Relaxed structures from a DFT study of these cases:
- an O vacancy with added N near the interface of Al2O3 on As-terminated GaAs(001)
- an O vacancy near the interface of Al2O3 on As-terminated GaAs(001)

They can include metastable forms and reference structures, such as a clean host or a free molecule. Learned potentials proposed many of the starting structures, and made any amorphous part.

A periodic cell (Al56As56Ga48H4NO77, net moment 1 μB), relaxed in r2SCAN:
242
Lattice="11.3358 0 0 0 11.3358 0 -0.0883 -0.3394 31.3893" pbc="T T T"
As 9.624 3.475 0.054
As 3.631 3.537 0.271
As 1.122 6.543 0.268
As 7.534 7.31 0.317
As 0.871 0.405 0.375
H 0.055 5.485 0.504
As 10.314 10.03 0.554
As 4.847 10.153 0.744
As 6.557 0.591 0.923
Ga 8.573 5.285 1.4
Ga 11.162 2.517 1.621
Ga 2.699 5.279 1.694
Ga 5.374 2.682 1.755
Ga 0.028 8.079 1.808
Ga 5.892 8.182 1.881
Ga 2.748 11.025 1.886
Ga 8.57 10.946 2.081
As 7.068 3.977 3.007
As 4.231 6.745 3.054
As 9.836 6.685 3.122
As 1.311 3.856 3.155
As 4.117 1.171 3.286
As 9.933 1.166 3.297
As 1.434 9.49 3.252
As 7.139 9.543 3.455
Ga 5.645 5.333 4.497
Ga 8.408 2.578 4.576
Ga 11.267 5.301 4.558
Ga 2.862 8.079 4.617
Ga -0.002 10.976 4.634
Ga 2.707 2.551 4.683
Ga 8.546 8.048 4.717
Ga 5.599 11.045 4.662
As 7.047 1.125 6.026
As 9.85 3.933 6.03
As 4.222 3.957 6
As 1.39 6.689 6.001
As 7.024 6.687 6.046
As 4.209 9.569 6.037
As 1.369 1.062 6.08
As 9.936 9.55 6.057
Ga 5.618 2.53 7.43
Ga 11.262 2.488 7.444
Ga 0.016 8.128 7.443
Ga 5.639 8.161 7.441
Ga 8.476 10.996 7.418
Ga 2.806 5.326 7.454
Ga 8.449 5.309 7.476
Ga 2.802 10.983 7.476
As 7.063 9.58 8.847
As 4.231 1.094 8.856
As 9.869 1.067 8.87
As 1.373 3.895 8.854
As 7.032 3.902 8.886
As 9.895 6.739 8.853
As 4.214 6.761 8.867
As 1.394 9.547 8.879
Ga 2.801 2.495 10.279
Ga 8.45 2.48 10.288
Ga 11.289 5.307 10.275
Ga 5.635 5.354 10.279
Ga 2.808 8.158 10.312
Ga 8.477 8.153 10.263
Ga 5.664 11.022 10.264
Ga 11.288 10.958 10.266
As 1.385 1.034 11.651
As 7.074 1.067 11.734
As 4.22 3.95 11.683
As 9.834 3.925 11.7
As 1.378 6.708 11.7
As 7.078 6.741 11.706
As 4.248 9.609 11.676
As 9.86 9.558 11.706
Ga 11.261 2.442 13.003
Ga 5.677 2.572 13.081
Ga 2.801 5.325 13.15
Ga 11.252 8.093 13.087
Ga 5.68 8.207 13.071
Ga 2.841 11.018 13.105
Ga 8.431 5.316 13.205
Ga 8.477 10.962 13.178
As 1.343 3.789 14.413
As 1.394 9.497 14.416
As 9.909 1.086 14.52
As 4.237 1.209 14.456
As 4.285 6.826 14.498
As 9.891 6.718 14.621
As 7.009 9.573 14.614
As 7.014 3.904 14.656
Ga 0.177 11.067 15.811
Ga 11.219 5.049 15.898
Ga 2.847 8.224 15.925
Ga 5.604 11.159 15.904
Ga 2.783 2.526 15.963
Ga 8.518 2.463 16.046
Ga 5.486 5.329 16.031
Ga 8.415 8.115 16.057
As 1.905 6.103 16.987
As 9.94 9.734 17.099
As 3.687 10.233 17.196
As 1.843 0.647 17.373
As 3.671 4.369 17.422
As 7.089 0.992 17.474
As 10.131 3.577 17.472
As 7.042 6.652 17.534
H 6.081 2.111 17.747
H 1.437 6.353 18.402
Al 8.72 5.194 18.598
Al 10.039 9.847 19.487
Al 4.288 10.249 19.585
O 9.785 6.084 19.68
Al 6.382 7.466 19.772
O 10.926 8.332 19.951
O 5.339 0.368 20.076
O 8.211 4.315 20.147
O 8.4 10.157 20.068
N 5.184 8.81 20.171
O 2.557 10.362 20.176
Al 7.226 0.103 20.35
O 2.716 1.989 20.276
O 2.245 7.491 20.255
O 5.476 3.258 20.431
Al 1.224 9.074 20.409
O 0.051 10.667 20.424
Al 1.478 0.575 20.459
O 5.148 6.221 20.455
O 8.232 1.584 20.561
Al 4.434 1.817 20.591
O 0.252 1.964 20.624
O 0.376 4.635 20.643
Al 3.992 7.579 20.706
Al 7.241 3.065 20.819
O 2.849 4.67 20.84
Al 1.575 5.917 20.831
O 7.834 7.706 20.756
Al 9.908 4.741 20.931
Al 9.633 7.396 20.91
Al 1.538 3.27 20.962
Al 4.601 4.708 21.155
Al 9.972 1.648 21.294
Al 7.864 9.191 21.826
O 9.688 3.256 22.075
O 9.617 8.914 22.117
O 7.216 10.886 22.133
O 9.764 6.041 22.174
O 1.073 9.065 22.184
O 1.765 0.619 22.316
O 4.389 1.682 22.359
Al 10.935 10.123 22.411
O 10.136 0.4 22.511
O 1.319 6.38 22.545
O 3.753 7.652 22.468
O 7.005 2.894 22.598
O 1.481 3.443 22.91
O 4.849 4.499 22.873
Al 2.087 7.928 23.044
O 4.109 10.209 23.03
Al 3.401 0.374 23.054
O 6.729 8.477 23.128
Al 4.982 8.778 23.142
Al 5.437 2.605 23.447
Al 8.563 3.046 23.427
Al 1.346 1.803 23.6
Al 1.32 5.059 23.723
Al 7.502 0.196 23.771
Al 9.554 5.918 23.897
O 8.617 1.534 24.246
O 11.191 10.322 24.208
O 5.988 0.894 24.372
O 8.506 4.497 24.374
O 8.777 7.38 24.448
O 2.745 1.14 24.522
Al 10.036 0.406 24.556
O -0.046 1.801 24.626
Al 4.616 5.046 24.601
O 2.771 5.598 24.611
O 8.656 10.402 24.579
O 11.107 5.358 24.665
O 2.088 8.538 24.703
Al 6.777 7.642 24.781
O 4.992 8.221 24.862
O 4.967 3.304 24.964
O 6.302 5.915 25.018
Al 9.135 8.875 25.341
Al 0.791 9.559 25.437
Al 3.596 8.912 25.735
Al 7.511 4.879 25.842
Al 5.565 0.316 25.999
O 4.179 10.553 25.997
Al 2.809 0.561 26.217
O 7.582 8.495 26.251
O 10.736 8.739 26.299
Al -0.029 1.995 26.406
Al 2.745 6.002 26.401
O 10.271 0.536 26.52
O 4.171 5.024 26.502
Al 10.822 5.123 26.493
O 1.749 10.501 26.48
O 8.992 5.625 26.614
Al 4.742 3.365 26.733
O 4.446 1.494 26.845
O 1.704 1.95 26.822
O 6.946 0.005 26.929
O 3.203 7.667 26.949
O 10.598 3.474 26.99
O 6.57 3.82 26.969
O 1.142 5.601 26.973
Al 7.702 8.399 27.979
Al 11.109 8.682 28.11
Al 10.317 0.319 28.284
O 3.772 3.149 28.432
Al 8.833 5.667 28.392
O 7.413 6.736 28.493
Al 6.93 0.126 28.643
Al 1.716 2.375 28.574
O 9.396 8.591 28.619
Al 4.439 1.393 28.749
O 11.2 1.772 28.739
Al 6.822 3.567 28.74
O 10.55 5.531 28.674
O 1.051 7.625 28.669
Al 2.966 7.713 28.745
O 0.153 10.332 28.708
O 8.489 4.03 28.89
Al 1.047 5.744 28.905
O 5.134 -0.236 29.02
O 6.241 1.924 28.985
O 8.785 0.012 29.116
O 2.649 0.895 29.059
Al 10.533 3.542 29.066
O 2.916 5.898 29.06
O 1.057 3.905 29.164
O 7.098 9.524 29.225
O 4.838 7.788 29.296
O 5.671 4.857 29.403
O 2.939 9.431 29.369
Al 1.74 10.745 29.53
Al 3.913 4.493 29.628
Al 6.105 6.57 29.743
Al 4.751 9.545 29.744
Al 8.792 9.721 29.952
H 6.846 0.42 30.858

A periodic cell (Al56As56Ga48H4NO77, charge -1), relaxed in r2SCAN:
242
Lattice="11.3358 0 0 0 11.3358 0 -0.0883 -0.3394 31.3893" pbc="T T T"
As 9.628 3.485 0.058
As 3.637 3.553 0.267
As 1.13 6.558 0.267
As 7.533 7.314 0.316
As 0.874 0.409 0.373
H 0.061 5.5 0.493
As 10.313 10.037 0.551
As 4.849 10.158 0.742
As 6.558 0.598 0.922
Ga 8.573 5.292 1.407
Ga 11.164 2.525 1.626
Ga 2.701 5.288 1.697
Ga 5.374 2.691 1.755
Ga 0.031 8.085 1.812
Ga 5.894 8.188 1.883
Ga 2.749 11.03 1.888
Ga 8.571 10.953 2.083
As 7.069 3.983 3.011
As 9.839 6.692 3.127
As 4.233 6.753 3.058
As 1.315 3.863 3.158
As 4.12 1.178 3.287
As 9.935 1.173 3.3
As 1.436 9.497 3.256
As 7.141 9.549 3.456
Ga 5.648 5.34 4.507
Ga 8.411 2.585 4.586
Ga 11.271 5.308 4.567
Ga 2.865 8.087 4.627
Ga 0 10.985 4.643
Ga 2.711 2.558 4.69
Ga 8.548 8.057 4.724
Ga 5.603 11.052 4.669
As 7.05 1.132 6.034
As 9.854 3.939 6.038
As 4.225 3.963 6.005
As 1.394 6.696 6.008
As 4.213 9.576 6.045
As 1.372 1.07 6.086
As 7.028 6.695 6.053
As 9.936 9.56 6.063
Ga 5.622 2.538 7.443
Ga 8.478 11.005 7.438
Ga 11.266 2.494 7.46
Ga 2.81 5.332 7.468
Ga 8.453 5.318 7.489
Ga 0.017 8.138 7.453
Ga 5.643 8.169 7.457
Ga 2.805 10.991 7.49
As 4.235 1.101 8.865
As 9.873 1.075 8.885
As 1.377 3.901 8.864
As 7.037 3.909 8.895
As 4.219 6.767 8.878
As 9.898 6.751 8.86
As 1.395 9.554 8.886
As 7.066 9.588 8.862
Ga 2.805 2.499 10.298
Ga 8.454 2.491 10.311
Ga 11.293 5.321 10.286
Ga 5.643 5.361 10.299
Ga 2.809 8.164 10.326
Ga 8.485 8.163 10.288
Ga 5.665 11.031 10.288
Ga 11.292 10.961 10.289
As 1.387 1.042 11.667
As 7.081 1.073 11.75
As 4.226 3.953 11.696
As 9.837 3.951 11.705
As 1.383 6.714 11.711
As 7.081 6.751 11.723
As 4.238 9.618 11.685
As 9.866 9.565 11.73
Ga 11.25 2.455 13.01
Ga 5.683 2.576 13.105
Ga 11.262 8.092 13.118
Ga 5.682 8.229 13.084
Ga 2.828 11.015 13.138
Ga 2.806 5.327 13.169
Ga 8.446 5.341 13.239
Ga 8.484 10.979 13.218
As 1.355 3.782 14.423
As 9.951 1.092 14.531
As 4.252 1.197 14.472
As 4.294 6.828 14.506
As 1.385 9.5 14.456
As 7.03 9.548 14.623
As 7.031 3.905 14.671
As 9.9 6.739 14.662
Ga 11.229 5.049 15.904
Ga 2.853 8.219 15.939
Ga 0.11 10.978 15.903
Ga 5.64 11.142 15.911
Ga 2.791 2.506 15.981
Ga 5.511 5.34 16.043
Ga 8.528 2.436 16.064
Ga 8.519 8.212 16.145
As 1.921 6.09 16.997
As 9.584 10.136 17.147
As 3.704 10.226 17.198
As 1.844 0.627 17.382
As 3.698 4.356 17.423
As 7.037 1.044 17.516
As 10.132 3.585 17.48
As 7.06 6.687 17.529
H 5.949 2.141 17.672
H 1.446 6.326 18.414
Al 8.715 5.208 18.588
Al 10.04 9.839 19.425
Al 4.292 10.24 19.584
O 9.787 6.086 19.676
Al 6.392 7.465 19.771
O 10.928 8.331 19.948
O 5.328 0.359 20.084
O 8.209 4.32 20.144
O 8.406 10.139 20.118
N 5.193 8.811 20.199
O 2.562 10.355 20.175
Al 7.231 0.107 20.318
O 2.718 1.995 20.269
O 2.251 7.494 20.252
Al 1.478 0.571 20.421
O 5.477 3.255 20.428
O 5.15 6.218 20.448
Al 1.22 9.075 20.398
O 0.049 10.66 20.429
O 8.242 1.585 20.561
Al 4.434 1.814 20.578
O 0.254 1.964 20.613
O 0.378 4.635 20.635
Al 3.996 7.573 20.702
Al 7.243 3.062 20.803
O 2.849 4.673 20.831
Al 1.574 5.921 20.811
O 7.838 7.696 20.763
Al 1.539 3.27 20.943
Al 9.908 4.741 20.915
Al 9.637 7.402 20.904
Al 4.601 4.705 21.14
Al 9.976 1.646 21.278
Al 7.88 9.212 21.798
O 9.696 3.255 22.066
O 9.624 8.904 22.136
O 7.203 10.902 22.128
O 9.774 6.036 22.165
O 1.08 9.065 22.177
O 1.768 0.618 22.296
O 4.389 1.681 22.352
Al 10.939 10.125 22.379
O 10.138 0.406 22.508
O 1.324 6.381 22.533
O 3.76 7.646 22.465
O 7.006 2.899 22.588
O 1.485 3.443 22.898
O 4.847 4.498 22.862
Al 3.398 0.372 23.037
Al 2.094 7.93 23.029
O 6.744 8.489 23.12
Al 4.997 8.782 23.111
O 4.096 10.202 23.058
Al 5.437 2.609 23.433
Al 8.565 3.047 23.409
Al 1.346 1.801 23.575
Al 1.325 5.058 23.702
Al 7.5 0.202 23.757
Al 9.56 5.917 23.881
O 8.616 1.54 24.239
O 11.194 10.324 24.19
O 5.988 0.899 24.37
O 8.514 4.496 24.366
O 8.782 7.372 24.447
Al 10.037 0.408 24.521
O 2.741 1.14 24.509
O -0.044 1.805 24.607
Al 4.62 5.048 24.586
O 2.772 5.594 24.601
O 8.657 10.412 24.573
O 11.114 5.354 24.654
O 2.091 8.533 24.695
Al 6.785 7.646 24.761
O 5.003 8.219 24.843
O 4.973 3.308 24.955
O 6.307 5.916 25.007
Al 9.142 8.88 25.317
Al 0.795 9.563 25.416
Al 3.609 8.908 25.708
Al 7.517 4.881 25.828
Al 5.563 0.314 25.99
O 4.176 10.55 26
Al 2.806 0.56 26.203
O 7.59 8.499 26.239
O 10.74 8.745 26.285
Al -0.026 2 26.378
Al 2.746 6.006 26.386
O 10.275 0.549 26.515
O 4.172 5.028 26.493
Al 10.828 5.12 26.473
O 1.737 10.511 26.469
O 9.001 5.62 26.61
Al 4.746 3.369 26.722
O 4.445 1.496 26.836
O 1.7 1.951 26.819
O 6.941 0.005 26.926
O 3.21 7.67 26.935
O 10.61 3.475 26.986
O 6.575 3.827 26.96
O 1.142 5.607 26.966
Al 7.712 8.407 27.965
Al 11.117 8.694 28.091
Al 10.322 0.332 28.276
O 3.789 3.156 28.424
Al 8.84 5.669 28.385
O 7.424 6.745 28.488
Al 6.933 0.13 28.638
Al 1.702 2.372 28.57
O 9.406 8.599 28.609
Al 4.441 1.399 28.737
Al 6.825 3.572 28.73
O 10.553 5.533 28.684
O 1.055 7.633 28.655
Al 2.97 7.72 28.729
O 0.156 10.341 28.703
O 11.2 1.779 28.759
O 8.493 4.033 28.886
Al 1.051 5.751 28.893
O 5.136 -0.23 29.021
O 6.247 1.928 28.977
O 8.789 0.021 29.107
O 2.65 0.903 29.057
Al 10.539 3.551 29.069
O 2.919 5.906 29.052
O 1.065 3.912 29.16
O 7.108 9.529 29.216
O 4.842 7.797 29.288
O 5.677 4.867 29.395
O 2.94 9.436 29.362
Al 1.741 10.751 29.526
Al 3.918 4.501 29.618
Al 6.112 6.58 29.735
Al 4.749 9.551 29.74
Al 8.802 9.729 29.939
H 6.851 0.42 30.857

A periodic cell (Al56As56Ga48H4NO77, charge -1), relaxed in HSE06:
242
Lattice="11.3358 0 0 0 11.3358 0 -0.0883 -0.3394 31.3893" pbc="T T T"
As 9.625 3.487 0.04
As 1.114 6.533 0.25
As 3.625 3.543 0.256
As 7.55 7.343 0.302
As 0.865 0.405 0.369
H 0.049 5.478 0.5
As 10.322 10.048 0.545
As 4.852 10.163 0.74
As 6.551 0.591 0.916
Ga 8.578 5.305 1.386
Ga 11.167 2.537 1.614
Ga 5.376 2.696 1.742
Ga 2.706 5.292 1.682
Ga 0.032 8.084 1.788
Ga 5.898 8.187 1.873
Ga 2.748 11.032 1.88
Ga 8.571 10.956 2.074
As 7.074 3.989 2.993
As 4.235 6.754 3.046
As 1.32 3.867 3.147
As 9.841 6.696 3.112
As 1.434 9.495 3.242
As 4.123 1.181 3.273
As 9.939 1.178 3.287
As 7.141 9.553 3.447
Ga 5.65 5.34 4.496
Ga 8.411 2.589 4.573
Ga 11.271 5.311 4.557
Ga 2.867 8.088 4.617
Ga 0 10.986 4.63
Ga 2.712 2.558 4.682
Ga 8.549 8.058 4.716
Ga 5.603 11.054 4.659
As 7.051 1.135 6.024
As 9.854 3.941 6.029
As 4.227 3.965 5.997
As 1.395 6.697 6
As 7.028 6.695 6.045
As 4.213 9.577 6.037
As 1.372 1.069 6.079
As 9.937 9.562 6.056
Ga 5.623 2.539 7.438
Ga 0.019 8.14 7.447
Ga 8.478 11.007 7.432
Ga 11.266 2.495 7.454
Ga 2.811 5.333 7.463
Ga 8.454 5.319 7.485
Ga 5.644 8.169 7.451
Ga 2.806 10.991 7.486
As 4.237 1.101 8.862
As 9.873 1.076 8.883
As 1.379 3.901 8.861
As 7.038 3.909 8.893
As 4.22 6.768 8.876
As 9.901 6.752 8.856
As 1.396 9.554 8.885
As 7.066 9.589 8.859
Ga 2.807 2.499 10.298
Ga 8.455 2.491 10.314
Ga 11.295 5.321 10.287
Ga 5.644 5.361 10.299
Ga 2.809 8.163 10.328
Ga 8.487 8.163 10.287
Ga 5.666 11.031 10.288
Ga 11.292 10.961 10.29
As 1.389 1.042 11.67
As 4.227 3.952 11.699
As 9.838 3.953 11.71
As 1.385 6.713 11.716
As 7.086 6.749 11.723
As 4.238 9.62 11.688
As 9.867 9.566 11.733
As 7.083 1.071 11.754
Ga 11.25 2.455 13.014
Ga 5.684 2.574 13.11
Ga 11.261 8.091 13.121
Ga 5.688 8.231 13.082
Ga 2.827 11.016 13.146
Ga 2.809 5.326 13.177
Ga 8.447 5.34 13.248
Ga 8.486 10.978 13.228
As 1.355 3.782 14.431
As 9.955 1.09 14.543
As 4.253 1.194 14.482
As 4.302 6.828 14.505
As 1.385 9.498 14.463
As 7.032 9.545 14.632
As 7.036 3.9 14.681
As 9.899 6.741 14.672
Ga 11.228 5.051 15.911
Ga 2.856 8.212 15.935
Ga 0.109 10.971 15.917
Ga 5.641 11.137 15.922
Ga 2.79 2.504 15.988
Ga 5.518 5.34 16.044
Ga 8.532 2.431 16.082
Ga 8.519 8.212 16.16
As 1.936 6.086 16.986
As 3.693 10.226 17.2
As 9.557 10.162 17.156
As 1.854 0.617 17.39
As 3.695 4.364 17.417
As 7.035 1.038 17.533
As 10.141 3.582 17.493
As 7.063 6.677 17.54
H 5.948 2.136 17.688
H 1.49 6.355 18.403
Al 8.717 5.197 18.599
Al 10.028 9.831 19.433
Al 4.279 10.227 19.587
O 9.782 6.077 19.692
Al 6.379 7.454 19.78
O 10.914 8.326 19.948
O 5.318 0.346 20.09
O 8.21 4.306 20.15
O 8.392 10.129 20.121
N 5.176 8.796 20.199
O 2.547 10.336 20.178
Al 7.225 0.101 20.32
O 2.713 1.982 20.282
O 2.235 7.472 20.266
Al 1.474 0.557 20.433
O 5.475 3.242 20.439
Al 1.205 9.062 20.408
O 0.041 10.648 20.441
O 5.134 6.207 20.46
O 8.24 1.574 20.569
Al 4.429 1.802 20.588
O 0.251 1.949 20.624
O 0.375 4.622 20.649
Al 3.982 7.561 20.709
Al 7.244 3.051 20.808
O 2.843 4.655 20.846
Al 1.572 5.901 20.837
O 7.825 7.688 20.769
Al 9.904 4.734 20.925
Al 9.624 7.394 20.912
Al 1.533 3.254 20.96
Al 4.595 4.69 21.149
Al 9.972 1.637 21.288
Al 7.869 9.206 21.797
O 9.689 3.245 22.069
O 9.611 8.896 22.133
O 7.2 10.893 22.129
O 9.767 6.029 22.175
O 1.065 9.048 22.183
O 1.768 0.609 22.304
O 4.386 1.671 22.359
Al 10.926 10.112 22.379
O 10.136 0.396 22.514
O 3.752 7.642 22.47
O 7.003 2.89 22.59
O 1.322 6.368 22.551
O 1.475 3.431 22.911
O 4.843 4.48 22.87
Al 3.397 0.365 23.045
Al 2.087 7.921 23.031
O 6.734 8.486 23.123
Al 4.988 8.777 23.116
O 4.086 10.193 23.063
Al 5.435 2.605 23.432
Al 8.559 3.038 23.41
Al 1.341 1.787 23.58
Al 1.318 5.045 23.717
Al 7.5 0.197 23.755
Al 9.554 5.906 23.892
O 8.617 1.531 24.235
O 11.181 10.306 24.19
O 5.99 0.889 24.369
O 8.504 4.486 24.365
Al 10.034 0.396 24.517
O 2.736 1.133 24.513
O 8.779 7.365 24.45
O -0.045 1.785 24.613
Al 4.617 5.034 24.592
O 2.769 5.574 24.607
O 8.653 10.407 24.574
O 11.106 5.34 24.664
O 2.083 8.522 24.694
Al 6.779 7.644 24.762
O 4.998 8.22 24.847
O 4.988 3.3 24.959
O 6.301 5.914 25.006
Al 9.14 8.875 25.312
Al 0.789 9.552 25.412
Al 3.597 8.909 25.705
Al 7.507 4.877 25.824
Al 5.558 0.31 25.986
O 4.174 10.547 25.997
Al 2.804 0.547 26.201
O 7.594 8.493 26.237
O 10.737 8.738 26.284
Al -0.029 1.982 26.381
Al 2.748 5.997 26.386
O 10.274 0.538 26.521
O 4.171 5.017 26.486
Al 10.825 5.105 26.487
O 1.747 10.487 26.458
O 8.995 5.6 26.603
Al 4.752 3.362 26.724
O 4.44 1.488 26.831
O 1.694 1.926 26.825
O 6.93 -0.001 26.923
O 3.209 7.663 26.929
O 10.615 3.457 26.993
O 6.572 3.828 26.963
O 1.145 5.596 26.962
Al 7.72 8.401 27.96
Al 11.118 8.688 28.088
Al 10.319 0.319 28.278
O 3.816 3.152 28.416
Al 8.833 5.652 28.374
O 7.43 6.74 28.483
Al 6.929 0.12 28.63
Al 1.683 2.348 28.573
O 1.054 7.623 28.649
O 9.409 8.595 28.607
Al 4.445 1.395 28.729
Al 6.816 3.569 28.73
O 10.552 5.518 28.654
Al 2.968 7.713 28.722
O 0.159 10.332 28.7
O 11.198 1.764 28.763
O 8.482 4.028 28.89
Al 1.053 5.74 28.881
O 5.135 -0.235 29.023
O 6.249 1.92 28.971
O 2.919 5.899 29.044
O 8.786 0.01 29.104
O 2.653 0.899 29.06
Al 10.544 3.544 29.058
O 1.067 3.899 29.149
O 7.111 9.522 29.204
O 4.838 7.794 29.288
O 5.68 4.87 29.404
O 2.936 9.427 29.361
Al 1.742 10.745 29.525
Al 3.921 4.495 29.609
Al 6.117 6.584 29.731
Al 4.742 9.546 29.737
Al 8.798 9.72 29.934
H 6.842 0.416 30.852

A periodic cell (Al56As56Ga48H4NO77, net moment 1 μB), relaxed in HSE06:
242
Lattice="11.3358 0 0 0 11.3358 0 -0.0883 -0.3394 31.3893" pbc="T T T"
As 9.622 3.477 0.033
As 3.622 3.531 0.26
As 1.106 6.521 0.251
As 7.55 7.339 0.304
As 0.863 0.403 0.37
H 0.043 5.466 0.51
As 10.324 10.043 0.548
As 4.854 10.161 0.743
As 6.552 0.587 0.917
Ga 8.58 5.298 1.378
Ga 11.166 2.532 1.607
Ga 5.377 2.689 1.741
Ga 2.704 5.285 1.68
Ga 0.031 8.079 1.785
Ga 5.898 8.183 1.872
Ga 2.749 11.028 1.877
Ga 8.572 10.95 2.073
As 7.074 3.985 2.987
As 4.234 6.749 3.041
As 1.317 3.861 3.143
As 9.839 6.69 3.107
As 1.434 9.49 3.237
As 4.122 1.176 3.271
As 9.939 1.175 3.283
As 7.14 9.548 3.446
Ga 5.649 5.335 4.486
Ga 11.269 5.306 4.547
Ga 8.409 2.585 4.562
Ga 2.865 8.083 4.608
Ga 0.001 10.98 4.62
Ga 2.71 2.554 4.674
Ga 8.549 8.051 4.707
Ga 5.601 11.051 4.651
As 7.05 1.131 6.016
As 9.852 3.937 6.021
As 4.226 3.961 5.99
As 1.393 6.693 5.992
As 7.026 6.69 6.038
As 4.211 9.574 6.029
As 9.938 9.555 6.048
As 1.371 1.065 6.071
Ga 5.621 2.535 7.424
Ga 11.264 2.493 7.438
Ga 2.809 5.33 7.448
Ga 0.019 8.133 7.437
Ga 5.641 8.165 7.434
Ga 8.478 11.002 7.411
Ga 8.452 5.314 7.471
Ga 2.804 10.988 7.471
As 1.375 3.899 8.85
As 9.899 6.744 8.849
As 7.065 9.585 8.842
As 4.233 1.099 8.853
As 9.87 1.072 8.866
As 7.034 3.906 8.884
As 4.216 6.766 8.864
As 1.396 9.552 8.877
Ga 2.804 2.5 10.278
Ga 8.452 2.483 10.289
Ga 11.293 5.312 10.274
Ga 5.637 5.359 10.278
Ga 2.81 8.162 10.312
Ga 8.481 8.158 10.261
Ga 5.667 11.027 10.262
Ga 11.29 10.963 10.265
As 1.387 1.038 11.654
As 7.077 1.069 11.738
As 9.837 3.931 11.701
As 4.222 3.954 11.685
As 1.381 6.713 11.703
As 7.084 6.745 11.706
As 4.251 9.614 11.676
As 9.862 9.564 11.708
Ga 11.262 2.447 13.007
Ga 5.68 2.575 13.084
Ga 11.253 8.098 13.089
Ga 5.686 8.214 13.069
Ga 2.843 11.022 13.109
Ga 2.805 5.33 13.155
Ga 8.435 5.32 13.208
Ga 8.48 10.967 13.186
As 1.345 3.796 14.419
As 1.396 9.503 14.421
As 9.911 1.092 14.532
As 4.238 1.212 14.463
As 4.293 6.832 14.498
As 9.891 6.725 14.628
As 7.011 9.577 14.624
As 7.019 3.906 14.662
Ga 0.185 11.077 15.814
Ga 5.606 -0.171 15.915
Ga 11.218 5.058 15.904
Ga 2.851 8.226 15.922
Ga 2.783 2.53 15.967
Ga 5.492 5.333 16.031
Ga 8.52 2.469 16.062
Ga 8.408 8.112 16.063
As 1.92 6.106 16.977
As 9.937 9.74 17.11
As 3.677 10.243 17.197
As 1.854 0.646 17.381
As 3.67 4.381 17.416
As 7.082 1.001 17.494
As 10.142 3.58 17.484
As 7.045 6.645 17.547
H 6.075 2.122 17.756
H 1.478 6.383 18.392
Al 8.725 5.189 18.608
Al 10.028 9.843 19.506
Al 4.276 10.242 19.588
O 9.78 6.081 19.698
Al 6.37 7.462 19.782
O 10.914 8.33 19.955
O 5.33 0.361 20.083
O 8.386 10.154 20.068
O 8.214 4.306 20.153
N 5.167 8.801 20.167
O 2.542 10.35 20.177
O 2.712 1.982 20.289
O 2.231 7.477 20.272
Al 7.221 0.103 20.351
O 5.475 3.251 20.442
Al 1.211 9.066 20.42
O 0.043 10.66 20.439
Al 1.474 0.567 20.472
O 5.135 6.216 20.467
O 8.232 1.579 20.57
Al 4.43 1.811 20.602
O 0.249 1.956 20.635
O 0.374 4.629 20.657
Al 3.981 7.573 20.715
Al 7.243 3.06 20.825
O 7.821 7.706 20.764
O 2.845 4.658 20.854
Al 9.905 4.74 20.943
Al 1.574 5.904 20.854
Al 9.62 7.394 20.921
Al 1.532 3.26 20.979
Al 4.597 4.7 21.165
Al 9.97 1.646 21.306
Al 7.852 9.19 21.829
O 9.682 3.252 22.08
O 9.606 8.915 22.113
O 7.215 10.884 22.134
O 9.758 6.039 22.186
O 1.059 9.054 22.191
O 1.767 0.616 22.324
O 4.388 1.679 22.367
Al 10.927 10.119 22.412
O 10.136 0.397 22.519
O 3.747 7.653 22.474
O 7.004 2.891 22.6
O 1.317 6.372 22.562
O 1.472 3.437 22.923
O 4.847 4.487 22.88
Al 2.083 7.923 23.044
O 4.097 10.206 23.033
Al 3.402 0.374 23.062
O 6.717 8.481 23.136
Al 4.971 8.779 23.154
Al 5.438 2.608 23.447
Al 8.558 3.044 23.429
Al 1.343 1.796 23.606
Al 1.314 5.052 23.737
Al 7.507 0.197 23.768
Al 9.548 5.914 23.91
O 8.62 1.532 24.244
O 11.184 10.313 24.209
O 5.995 0.892 24.37
O 8.495 4.494 24.374
O 2.742 1.139 24.525
O 8.775 7.38 24.453
Al 10.036 0.401 24.555
O -0.044 1.79 24.633
Al 4.614 5.037 24.607
O 2.769 5.584 24.615
O 8.655 10.404 24.58
O 11.1 5.349 24.676
O 2.079 8.525 24.701
Al 6.767 7.648 24.787
O 4.984 8.231 24.872
O 4.982 3.302 24.969
O 6.295 5.92 25.019
Al 9.133 8.876 25.338
Al 0.787 9.549 25.431
Al 3.577 8.927 25.738
Al 7.501 4.881 25.839
Al 5.568 0.322 25.997
O 4.187 10.56 25.991
Al 2.815 0.55 26.215
O 7.586 8.496 26.252
O 10.734 8.74 26.298
Al -0.027 1.983 26.412
Al 2.747 6.002 26.4
O 10.277 0.529 26.525
O 4.169 5.019 26.495
Al 10.822 5.114 26.508
O 1.779 10.466 26.463
O 8.987 5.61 26.608
Al 4.748 3.364 26.735
O 4.446 1.494 26.842
O 1.702 1.925 26.827
O 6.944 0.012 26.928
O 3.202 7.667 26.945
O 10.606 3.462 26.997
O 6.567 3.828 26.972
O 1.146 5.597 26.969
Al 7.713 8.398 27.977
Al 11.113 8.682 28.107
Al 10.32 0.313 28.286
O 3.789 3.149 28.425
Al 8.829 5.655 28.382
O 7.421 6.737 28.488
Al 6.931 0.122 28.638
Al 1.712 2.361 28.574
O 10.551 5.522 28.643
O 9.403 8.592 28.618
Al 4.446 1.394 28.742
O 11.205 1.763 28.74
Al 6.815 3.57 28.741
O 1.052 7.622 28.664
Al 2.966 7.712 28.739
O 0.162 10.33 28.701
O 8.479 4.031 28.893
Al 1.052 5.74 28.893
O 5.137 -0.237 29.02
O 6.242 1.923 28.981
O 8.787 0.008 29.112
O 2.656 0.894 29.062
Al 10.545 3.538 29.055
O 2.917 5.898 29.054
O 1.063 3.898 29.152
O 7.106 9.524 29.214
O 4.836 7.792 29.296
O 5.672 4.865 29.411
O 2.937 9.428 29.37
Al 1.743 10.745 29.53
Al 3.914 4.493 29.621
Al 6.11 6.579 29.739
Al 4.746 9.546 29.742
Al 8.793 9.719 29.947
H 6.841 0.419 30.853
